Relaxed structures from a DFT study of SiCl4 adsorbed on Co/Si-terminated CoSi(100) precovered with 3.4 PF3 per nm²

They can include metastable forms and reference structures, such as a clean host or a free molecule. Learned potentials proposed many of the starting structures, and made any amorphous part.

A slab (Cl4Co48F12P4Si49), relaxed in rev-vdW-DF2 with the first 48 atoms held:
117
Lattice="12.4992 0 0 -3.1248 9.3744 0 0 0 27.5" pbc="T T F"
Co 0 2.219 6
Co 6.25 2.219 6
Co 3.125 5.344 6
Co 9.374 5.344 6
Co 0 8.469 6
Co 6.25 8.469 6
Si 0.983 0 6.055
Si 7.232 0 6.055
Si 4.107 3.125 6.055
Si 10.357 3.125 6.055
Si 0.983 6.25 6.055
Si 7.232 6.25 6.055
Si 4.687 0.58 6.874
Si 10.937 0.58 6.874
Co 2.468 1.562 6.929
Co 8.718 1.562 6.929
Si 1.562 3.704 6.874
Si 7.812 3.704 6.874
Co -0.657 4.687 6.929
Co 5.593 4.687 6.929
Si -1.562 6.829 6.874
Si 4.687 6.829 6.874
Co 2.468 7.812 6.929
Co 8.718 7.812 6.929
Co 4.687 2.468 8.21
Co 10.937 2.468 8.21
Co 1.562 5.593 8.21
Co 7.812 5.593 8.21
Co -1.562 8.718 8.21
Co 4.687 8.718 8.21
Si 0.58 1.562 8.264
Si 6.829 1.562 8.264
Si 3.704 4.687 8.264
Si 9.954 4.687 8.264
Si 0.58 7.812 8.264
Si 6.829 7.812 8.264
Co 5.344 0 9.138
Co 11.594 0 9.138
Si 3.125 0.983 9.084
Si 9.374 0.983 9.084
Co 2.219 3.125 9.138
Co 8.469 3.125 9.138
Si 0 4.107 9.084
Si 6.25 4.107 9.084
Co -0.906 6.25 9.138
Co 5.344 6.25 9.138
Si 3.125 7.232 9.084
Si 9.374 7.232 9.084
Co 0.014 2.214 10.423
Co 6.261 2.211 10.415
Co 3.145 5.348 10.425
Co 9.387 5.346 10.42
Co 0.018 8.473 10.421
Co 6.269 8.47 10.43
Si 0.99 0.002 10.485
Si 7.237 0.004 10.491
Si 4.109 3.129 10.485
Si 10.36 3.128 10.489
Si 7.235 6.25 10.487
Si 0.992 6.256 10.491
Si 4.709 0.572 11.293
Si 10.957 0.56 11.317
Co 2.463 1.563 11.341
Co 8.712 1.573 11.341
Si 1.579 3.688 11.297
Si 7.817 3.698 11.299
Co -0.665 4.692 11.332
Co 5.605 4.659 11.303
Si -1.54 6.821 11.291
Si 4.696 6.806 11.308
Co 8.729 7.802 11.331
Co 2.464 7.813 11.358
Co 4.724 2.459 12.593
Co 10.978 2.456 12.602
Co 1.604 5.558 12.592
Co 7.848 5.583 12.6
Co -1.516 8.698 12.597
Co 4.725 8.714 12.595
Si 6.841 7.765 12.831
Si 0.585 1.485 12.853
Si 6.843 1.524 12.863
Si 3.721 4.63 12.89
Si 9.971 4.634 12.856
Si 0.608 7.744 12.864
Si 3.206 0.88 13.414
Si 9.438 0.905 13.433
Si 0.066 4.015 13.413
Si 6.309 4.052 13.443
Co 5.324 6.176 13.438
Si 9.463 7.131 13.416
Si 3.217 7.151 13.477
Co 8.451 9.25 13.526
Co 2.216 2.982 13.563
Co 8.484 3.027 13.551
Co -0.876 6.134 13.553
Co 2.232 9.282 13.55
P 5.609 0.203 15.577
P 2.234 3.003 15.627
P 8.755 3.304 15.575
P -0.575 6.389 15.576
Cl 11.857 0.133 15.903
F 5.397 1.67 16.137
F 0.895 6.248 16.147
F 10.169 2.978 16.211
F 8.588 4.769 16.159
F -0.921 7.797 16.215
F 3.901 9.304 16.23
F 0.903 3.37 16.415
F 3.21 3.968 16.411
Cl 6.349 7.158 16.376
F 2.546 1.681 16.45
F 7.885 2.579 16.675
F -1.286 5.506 16.674
F 1.625 8.837 16.673
Si 7.639 8.414 17.321
Cl 8.967 7.368 18.436
Cl 9.751 0.371 18.462

A slab (Cl4Co48F12P4Si49), relaxed in rev-vdW-DF2 with the first 48 atoms held:
117
Lattice="12.4992 0 0 -3.1248 9.3744 0 0 0 27.5" pbc="T T F"
Co 0 2.219 6
Co 6.25 2.219 6
Co 3.125 5.344 6
Co 9.374 5.344 6
Co 0 8.469 6
Co 6.25 8.469 6
Si 0.983 0 6.055
Si 7.232 0 6.055
Si 4.107 3.125 6.055
Si 10.357 3.125 6.055
Si 0.983 6.25 6.055
Si 7.232 6.25 6.055
Si 4.687 0.58 6.874
Si 10.937 0.58 6.874
Co 2.468 1.562 6.929
Co 8.718 1.562 6.929
Si 1.562 3.704 6.874
Si 7.812 3.704 6.874
Co -0.657 4.687 6.929
Co 5.593 4.687 6.929
Si -1.562 6.829 6.874
Si 4.687 6.829 6.874
Co 2.468 7.812 6.929
Co 8.718 7.812 6.929
Co 4.687 2.468 8.21
Co 10.937 2.468 8.21
Co 1.562 5.593 8.21
Co 7.812 5.593 8.21
Co -1.562 8.718 8.21
Co 4.687 8.718 8.21
Si 0.58 1.562 8.264
Si 6.829 1.562 8.264
Si 3.704 4.687 8.264
Si 9.954 4.687 8.264
Si 0.58 7.812 8.264
Si 6.829 7.812 8.264
Co 5.344 0 9.138
Co 11.594 0 9.138
Si 3.125 0.983 9.084
Si 9.374 0.983 9.084
Co 2.219 3.125 9.138
Co 8.469 3.125 9.138
Si 0 4.107 9.084
Si 6.25 4.107 9.084
Co -0.906 6.25 9.138
Co 5.344 6.25 9.138
Si 3.125 7.232 9.084
Si 9.374 7.232 9.084
Co 0.01 2.211 10.426
Co 6.263 2.213 10.413
Co 3.146 5.348 10.429
Co 9.392 5.342 10.418
Co 0.014 8.472 10.423
Co 6.265 8.472 10.432
Si 0.989 0.003 10.491
Si 7.235 0.011 10.493
Si 4.111 3.126 10.487
Si 10.361 3.122 10.494
Si 7.239 6.249 10.475
Si 0.991 6.256 10.486
Si 4.708 0.567 11.297
Si 10.954 0.562 11.323
Co 2.46 1.563 11.348
Co 8.707 1.58 11.348
Si 1.58 3.687 11.293
Si 7.816 3.699 11.296
Co -0.658 4.682 11.334
Co 5.602 4.669 11.305
Si -1.534 6.818 11.292
Si 4.701 6.815 11.304
Co 2.463 7.812 11.347
Co 8.732 7.801 11.318
Co 4.731 2.449 12.594
Co 10.977 2.451 12.619
Co 1.605 5.564 12.586
Co 7.85 5.588 12.584
Co -1.52 8.694 12.615
Co 4.715 8.723 12.605
Si 9.973 4.63 12.841
Si 6.831 7.769 12.786
Si 0.583 1.473 12.884
Si 6.842 1.519 12.899
Si 3.731 4.635 12.873
Si 0.601 7.738 12.87
Si 3.197 0.885 13.421
Si 9.418 0.923 13.444
Si 0.089 3.999 13.418
Si 6.305 4.052 13.426
Si 3.215 7.135 13.441
Si 9.461 7.122 13.397
Co -0.877 6.109 13.547
Co 5.333 6.183 13.463
Co 8.424 9.233 13.526
Co 2.24 3.003 13.551
Co 8.47 3.056 13.563
Co 2.216 9.25 13.557
P 2.492 3.132 15.589
P 8.65 3.482 15.576
P -0.68 6.216 15.597
P 2.329 9.296 15.618
F 8.971 4.989 15.987
Cl 8.484 9.256 15.967
Cl 6.163 6.717 16.126
F 3.926 2.897 16.219
F 0.687 6.721 16.205
F 6.23 1.103 16.321
F 2.196 4.491 16.339
F 9.778 2.798 16.449
F -1.624 7.164 16.448
F 3.023 8.129 16.439
F 4.129 0.024 16.482
F -0.81 4.927 16.51
F 1.673 2.182 16.557
F 7.461 3.318 16.604
Si 7.168 8.166 17.175
Cl 8.95 0.084 17.963
Cl 8.279 7.29 18.623

A slab (Cl4Co48F12P4Si49), relaxed in rev-vdW-DF2 with the first 48 atoms held:
117
Lattice="12.4992 0 0 -3.1248 9.3744 0 0 0 27.5" pbc="T T F"
Co 0 2.219 6
Co 6.25 2.219 6
Co 3.125 5.344 6
Co 9.374 5.344 6
Co 0 8.469 6
Co 6.25 8.469 6
Si 0.983 0 6.055
Si 7.232 0 6.055
Si 4.107 3.125 6.055
Si 10.357 3.125 6.055
Si 0.983 6.25 6.055
Si 7.232 6.25 6.055
Si 4.687 0.58 6.874
Si 10.937 0.58 6.874
Co 2.468 1.562 6.929
Co 8.718 1.562 6.929
Si 1.562 3.704 6.874
Si 7.812 3.704 6.874
Co -0.657 4.687 6.929
Co 5.593 4.687 6.929
Si -1.562 6.829 6.874
Si 4.687 6.829 6.874
Co 2.468 7.812 6.929
Co 8.718 7.812 6.929
Co 4.687 2.468 8.21
Co 10.937 2.468 8.21
Co 1.562 5.593 8.21
Co 7.812 5.593 8.21
Co -1.562 8.718 8.21
Co 4.687 8.718 8.21
Si 0.58 1.562 8.264
Si 6.829 1.562 8.264
Si 3.704 4.687 8.264
Si 9.954 4.687 8.264
Si 0.58 7.812 8.264
Si 6.829 7.812 8.264
Co 5.344 0 9.138
Co 11.594 0 9.138
Si 3.125 0.983 9.084
Si 9.374 0.983 9.084
Co 2.219 3.125 9.138
Co 8.469 3.125 9.138
Si 0 4.107 9.084
Si 6.25 4.107 9.084
Co -0.906 6.25 9.138
Co 5.344 6.25 9.138
Si 3.125 7.232 9.084
Si 9.374 7.232 9.084
Co 0.022 2.227 10.428
Co 6.263 2.222 10.422
Co 3.137 5.327 10.419
Co 9.389 5.349 10.421
Co 0.015 8.467 10.423
Co 6.259 8.472 10.425
Si 0.986 0.011 10.486
Si 7.235 0 10.496
Si 4.111 3.123 10.494
Si 10.366 3.136 10.488
Si 0.985 6.242 10.487
Si 7.235 6.259 10.488
Si 4.702 0.565 11.294
Si 10.953 0.567 11.295
Co 2.48 1.55 11.331
Co 8.707 1.569 11.341
Si 1.583 3.681 11.327
Si 7.833 3.698 11.29
Co 5.592 4.687 11.337
Si -1.549 6.823 11.293
Si 4.697 6.815 11.303
Co 2.483 7.781 11.29
Co 8.704 7.816 11.343
Co -0.658 4.695 11.352
Co 10.976 2.443 12.586
Co 4.742 2.468 12.613
Co 1.609 5.59 12.604
Co 7.858 5.575 12.596
Co -1.542 8.705 12.584
Co 4.727 8.697 12.625
Si 0.593 7.78 12.833
Si 0.596 1.505 12.871
Si 6.859 1.506 12.89
Si 3.712 4.629 12.858
Si 9.983 4.634 12.869
Si 6.841 7.734 12.882
Si 3.216 0.894 13.436
Si 9.443 0.895 13.415
Si 6.343 4.008 13.416
Si 9.454 7.14 13.43
Si 3.177 7.171 13.42
Co 2.199 9.296 13.407
Co 2.197 3.025 13.516
Co 8.504 3.019 13.548
Si 0.071 4.03 13.452
Co -0.885 6.167 13.548
Co 5.353 6.103 13.555
Co 8.466 9.244 13.556
P 11.634 0.061 15.607
P 8.726 3.227 15.584
P 5.373 6.133 15.613
P -0.55 6.477 15.562
Cl 2.387 3.337 16.014
F -0.537 7.968 16.102
F -0.128 1.314 16.232
F 10.169 3.108 16.219
F 0.827 6.042 16.215
F 8.333 4.602 16.263
F 10.275 0.217 16.41
F 5.425 4.766 16.423
F 4.173 6.781 16.426
F 6.545 6.856 16.389
F 9.153 8.334 16.543
F 7.975 2.277 16.6
Cl 4.974 1.3 16.67
F -1.499 5.87 16.667
Si 3.377 2.247 17.498
Cl 2.123 0.892 18.326
Cl 3.952 3.571 18.923

A slab (Cl4Co48F12P4Si49), relaxed in rev-vdW-DF2 with the first 48 atoms held:
117
Lattice="12.4992 0 0 -3.1248 9.3744 0 0 0 27.5" pbc="T T F"
Co 0 2.219 6
Co 6.25 2.219 6
Co 3.125 5.344 6
Co 9.374 5.344 6
Co 0 8.469 6
Co 6.25 8.469 6
Si 0.983 0 6.055
Si 7.232 0 6.055
Si 4.107 3.125 6.055
Si 10.357 3.125 6.055
Si 0.983 6.25 6.055
Si 7.232 6.25 6.055
Si 4.687 0.58 6.874
Si 10.937 0.58 6.874
Co 2.468 1.562 6.929
Co 8.718 1.562 6.929
Si 1.562 3.704 6.874
Si 7.812 3.704 6.874
Co -0.657 4.687 6.929
Co 5.593 4.687 6.929
Si -1.562 6.829 6.874
Si 4.687 6.829 6.874
Co 2.468 7.812 6.929
Co 8.718 7.812 6.929
Co 4.687 2.468 8.21
Co 10.937 2.468 8.21
Co 1.562 5.593 8.21
Co 7.812 5.593 8.21
Co -1.562 8.718 8.21
Co 4.687 8.718 8.21
Si 0.58 1.562 8.264
Si 6.829 1.562 8.264
Si 3.704 4.687 8.264
Si 9.954 4.687 8.264
Si 0.58 7.812 8.264
Si 6.829 7.812 8.264
Co 5.344 0 9.138
Co 11.594 0 9.138
Si 3.125 0.983 9.084
Si 9.374 0.983 9.084
Co 2.219 3.125 9.138
Co 8.469 3.125 9.138
Si 0 4.107 9.084
Si 6.25 4.107 9.084
Co -0.906 6.25 9.138
Co 5.344 6.25 9.138
Si 3.125 7.232 9.084
Si 9.374 7.232 9.084
Co 0.015 2.224 10.421
Co 6.261 2.203 10.419
Co 3.14 5.342 10.423
Co 9.383 5.347 10.425
Co 0.022 8.476 10.428
Co 6.263 8.472 10.422
Si 0.992 0.011 10.488
Si 4.11 3.117 10.487
Si 10.36 3.134 10.488
Si 7.235 6.249 10.496
Si 0.986 6.261 10.486
Si 4.111 9.372 10.494
Si 4.708 0.556 11.327
Si 10.958 0.573 11.29
Co 8.717 1.562 11.337
Si 1.576 3.698 11.293
Si 7.822 3.69 11.303
Co -0.67 4.691 11.343
Co 5.608 4.656 11.29
Si -1.546 6.817 11.295
Si 4.702 6.815 11.294
Co 2.48 7.799 11.331
Co 8.707 7.818 11.341
Co 2.466 1.57 11.352
Co 10.982 2.45 12.596
Co 4.734 2.465 12.604
Co 1.582 5.58 12.584
Co 7.852 5.572 12.625
Co -1.523 8.693 12.586
Co 4.742 8.718 12.613
Si 3.718 4.655 12.833
Si 0.609 1.509 12.87
Si 6.837 1.505 12.858
Si 9.965 4.61 12.882
Si 0.596 7.754 12.871
Si 6.859 7.756 12.89
Si 9.467 0.883 13.416
Si 0.08 4.015 13.43
Si 6.302 4.046 13.42
Co 5.323 6.172 13.408
Si 3.216 7.144 13.436
Si 9.443 7.144 13.415
Si 3.196 0.905 13.452
Co 2.24 3.042 13.548
Co 2.197 9.275 13.516
Co 8.503 9.268 13.548
Co 8.478 2.979 13.555
Co -0.908 6.119 13.556
P 11.85 0.101 15.585
P 8.499 3.011 15.613
P 2.573 3.352 15.562
P -0.865 6.31 15.607
Cl 5.511 0.212 16.015
F 2.588 4.843 16.103
F 3.949 2.914 16.216
F -0.129 7.564 16.233
F -2.331 9.357 16.22
F 11.456 1.475 16.264
F 8.545 1.644 16.424
F 7.302 3.664 16.426
F 9.674 3.729 16.388
F 10.275 6.465 16.41
F -0.22 5.209 16.543
F 7.974 8.524 16.599
F 1.622 2.746 16.666
Cl 4.972 7.548 16.671
Si 3.376 8.496 17.498
Cl 2.121 7.142 18.327
Cl 7.077 0.446 18.924

A slab (Cl4Co48F12P4Si49), relaxed in rev-vdW-DF2 with the first 48 atoms held:
117
Lattice="12.4992 0 0 -3.1248 9.3744 0 0 0 27.5" pbc="T T F"
Co 0 2.219 6
Co 6.25 2.219 6
Co 3.125 5.344 6
Co 9.374 5.344 6
Co 0 8.469 6
Co 6.25 8.469 6
Si 0.983 0 6.055
Si 7.232 0 6.055
Si 4.107 3.125 6.055
Si 10.357 3.125 6.055
Si 0.983 6.25 6.055
Si 7.232 6.25 6.055
Si 4.687 0.58 6.874
Si 10.937 0.58 6.874
Co 2.468 1.562 6.929
Co 8.718 1.562 6.929
Si 1.562 3.704 6.874
Si 7.812 3.704 6.874
Co -0.657 4.687 6.929
Co 5.593 4.687 6.929
Si -1.562 6.829 6.874
Si 4.687 6.829 6.874
Co 2.468 7.812 6.929
Co 8.718 7.812 6.929
Co 4.687 2.468 8.21
Co 10.937 2.468 8.21
Co 1.562 5.593 8.21
Co 7.812 5.593 8.21
Co -1.562 8.718 8.21
Co 4.687 8.718 8.21
Si 0.58 1.562 8.264
Si 6.829 1.562 8.264
Si 3.704 4.687 8.264
Si 9.954 4.687 8.264
Si 0.58 7.812 8.264
Si 6.829 7.812 8.264
Co 5.344 0 9.138
Co 11.594 0 9.138
Si 3.125 0.983 9.084
Si 9.374 0.983 9.084
Co 2.219 3.125 9.138
Co 8.469 3.125 9.138
Si 0 4.107 9.084
Si 6.25 4.107 9.084
Co -0.906 6.25 9.138
Co 5.344 6.25 9.138
Si 3.125 7.232 9.084
Si 9.374 7.232 9.084
Co 0.019 2.225 10.423
Co 6.259 2.22 10.428
Co 3.14 5.34 10.419
Co 9.389 5.347 10.421
Co 0.017 8.462 10.425
Co 6.262 8.471 10.422
Si 0.984 0.004 10.481
Si 7.238 0 10.491
Si 4.109 3.124 10.495
Si 10.366 3.134 10.489
Si 0.987 6.25 10.492
Si 7.236 6.257 10.49
Si 4.7 0.567 11.318
Si 10.955 0.564 11.297
Co 2.483 1.533 11.296
Co 8.709 1.564 11.337
Si 1.574 3.687 11.3
Si 7.832 3.695 11.29
Co 5.59 4.688 11.343
Si -1.546 6.819 11.293
Si 4.707 6.817 11.301
Co 2.478 7.808 11.316
Co 8.706 7.814 11.343
Co -0.656 4.689 11.357
Co 10.975 2.438 12.586
Co 4.729 2.472 12.621
Co 1.612 5.597 12.604
Co 7.857 5.572 12.598
Co -1.536 8.706 12.582
Co 4.734 8.695 12.617
Si 0.59 7.782 12.844
Si 0.598 1.509 12.873
Si 6.845 1.494 12.855
Si 3.721 4.64 12.876
Si 9.98 4.624 12.864
Si 6.847 7.736 12.895
Si 3.182 0.926 13.429
Si 9.445 0.888 13.414
Co 2.193 3.054 13.407
Si 6.345 4.001 13.421
Si 9.458 7.136 13.424
Si 3.191 7.161 13.41
Co 8.498 3.008 13.544
Si 0.093 4.021 13.467
Co -0.889 6.157 13.541
Co 2.189 9.285 13.515
Co 5.357 6.104 13.566
Co 8.476 9.243 13.561
P 8.776 3.188 15.575
P 5.335 6.07 15.626
P -0.554 6.444 15.554
P 8.531 9.368 15.62
Cl 5.752 0.124 15.977
F -0.571 7.941 16.088
F 10.246 3.108 16.157
F 0.834 6.034 16.202
F -0.061 1.181 16.314
F 8.347 4.524 16.306
F 10.295 0.161 16.42
F 5.268 4.684 16.401
F 6.525 6.704 16.449
F 4.153 6.769 16.425
F 9.124 8.199 16.508
F 8.109 2.179 16.592
F -1.486 5.828 16.668
Cl 2.974 1.834 16.754
Si 4.6 0.895 17.536
Cl 5.718 2.215 18.588
Cl 0.935 8.738 18.751

A slab (Cl4Co48F12P4Si49), relaxed in rev-vdW-DF2 with the first 48 atoms held:
117
Lattice="12.4992 0 0 -3.1248 9.3744 0 0 0 27.5" pbc="T T F"
Co 0 2.219 6
Co 6.25 2.219 6
Co 3.125 5.344 6
Co 9.374 5.344 6
Co 0 8.469 6
Co 6.25 8.469 6
Si 0.983 0 6.055
Si 7.232 0 6.055
Si 4.107 3.125 6.055
Si 10.357 3.125 6.055
Si 0.983 6.25 6.055
Si 7.232 6.25 6.055
Si 4.687 0.58 6.874
Si 10.937 0.58 6.874
Co 2.468 1.562 6.929
Co 8.718 1.562 6.929
Si 1.562 3.704 6.874
Si 7.812 3.704 6.874
Co -0.657 4.687 6.929
Co 5.593 4.687 6.929
Si -1.562 6.829 6.874
Si 4.687 6.829 6.874
Co 2.468 7.812 6.929
Co 8.718 7.812 6.929
Co 4.687 2.468 8.21
Co 10.937 2.468 8.21
Co 1.562 5.593 8.21
Co 7.812 5.593 8.21
Co -1.562 8.718 8.21
Co 4.687 8.718 8.21
Si 0.58 1.562 8.264
Si 6.829 1.562 8.264
Si 3.704 4.687 8.264
Si 9.954 4.687 8.264
Si 0.58 7.812 8.264
Si 6.829 7.812 8.264
Co 5.344 0 9.138
Co 11.594 0 9.138
Si 3.125 0.983 9.084
Si 9.374 0.983 9.084
Co 2.219 3.125 9.138
Co 8.469 3.125 9.138
Si 0 4.107 9.084
Si 6.25 4.107 9.084
Co -0.906 6.25 9.138
Co 5.344 6.25 9.138
Si 3.125 7.232 9.084
Si 9.374 7.232 9.084
Co 0.015 2.224 10.42
Co 6.262 2.203 10.418
Co 3.14 5.344 10.421
Co 9.383 5.348 10.425
Co 0.021 8.476 10.428
Co 6.262 8.472 10.423
Si 0.991 0.009 10.49
Si 4.11 3.12 10.483
Si 10.36 3.133 10.487
Si 0.986 6.263 10.486
Si 7.235 6.25 10.498
Si 4.111 9.37 10.496
Si 4.703 0.558 11.322
Si 10.958 0.571 11.291
Co 8.719 1.562 11.337
Si 1.577 3.7 11.29
Si 7.823 3.691 11.304
Co -0.67 4.689 11.339
Co 5.608 4.657 11.288
Si -1.547 6.815 11.297
Si 4.699 6.815 11.298
Co 2.482 7.798 11.334
Co 8.707 7.816 11.345
Co 2.465 1.57 11.351
Co 10.983 2.45 12.594
Co 4.731 2.471 12.596
Co 1.586 5.582 12.583
Co 7.852 5.571 12.626
Co -1.523 8.691 12.59
Co 4.742 8.718 12.618
Si 6.836 1.513 12.837
Si 3.718 4.661 12.831
Si 0.611 1.507 12.869
Si 9.965 4.608 12.883
Si 0.597 7.755 12.873
Si 6.861 7.755 12.894
Si 9.467 0.885 13.419
Si 0.084 4.01 13.42
Si 6.301 4.046 13.42
Co 5.324 6.173 13.407
Si 9.447 7.142 13.425
Si 3.195 0.91 13.455
Co 2.241 3.046 13.547
Si 3.217 7.152 13.457
Co 2.189 9.29 13.497
Co 8.505 9.269 13.549
Co 8.479 2.975 13.56
Co -0.903 6.112 13.553
P 11.83 0.127 15.584
P 8.503 3.046 15.622
P 2.588 3.359 15.557
P -0.768 6.237 15.605
Cl 5.888 0.401 15.901
F 2.546 4.844 16.113
F 11.513 1.54 16.223
F 3.993 2.979 16.185
F 0.192 7.339 16.22
F -2.373 9.312 16.254
F 7.252 3.611 16.419
F 9.604 3.911 16.358
F 8.696 1.728 16.484
F -0.257 5.025 16.485
F -2.045 6.574 16.479
F 7.869 8.622 16.596
F 1.682 2.701 16.67
Si 2.318 9.29 17.881
Cl 2.775 7.339 18.187
Cl 3.493 0.301 18.269
Cl 6.619 1.106 19.03
